Simulation summary

Within LAK on r²SCAN geometries, an O atom (bonded to 3 Ga; 2.50 Å from the defect) at an O vacancy (charge +2; the missing O was bonded to 1 Ga and 2 Zn; nearest metals Zn at 2.2 Å, Ga at 2.5 Å, Zn at 2.8 Å, Ga at 3.1 Å and Ga at 3.5 Å) in amorphous InGaZnO4 (remark: such values missed their lab check; a learned potential made the glass) is found to have an electric quadrupole coupling constant C_Q of the O-17 nucleus of 3.91 MHz. Within ωB97M(2)//PBE0-D3(BJ), the gas-phase reaction MgCp2 → MgCp + Cp (remark: not checked against measurements) is found to have a bond-breaking enthalpy at 298 K of 335.1 kJ/mol. Isopropoxodimethylaluminium adsorbed on bare TiN(100) (1.16 nm² cell) was studied in rev-vdW-DF2//r²SCAN+rVV10 (remark: not checked against measurements), where its adsorption energy of the intact molecule, negative when bound equals -2.44 eV. A Si atom (bonded to N and 3 C) of intact adsorbed SiMe3(NEt2) on Ru(0001)-p(2×2)-O (θ = 1/4, hcp sites) (surface concentration Γ = 0.99 nm⁻²) was studied in PBEsol ΔSCF on r²SCAN+rVV10 geometries (remark: not checked against measurements; the hole is probably overscreened in this small cell), where its core-level Si 2p3/2 binding-energy shift (relative to Si bonded to N and 3 C in gaseous SiMe3(NEt2), after adding the adsorbate-free surface's work function) equals -0.04 eV.